Computed values

According to DFT-PBE, ordered Pb$_{2}$Hf$_{0.5}$Zr$_{0.5}$SnO$_{6}$ in #38 (remark: doubtful: the cell and its end members may not have kept one structure) has an excess enthalpy over a mechanical mixture of Pmm2 Pb$_{2}$HfSnO$_{6}$ and Pmm2 Pb$_{2}$ZrSnO$_{6}$ of 0.034 meV/atom.